DFT results

LDA gives Cs₄Au₂AsP (Amm2) a mixing energy relative to Cs₂AuAs and Cs₂AuP in the Cmcm structure of 0.062 meV/atom and an orientationally averaged effective hole mass (harmonic average) of 0.805 m_0.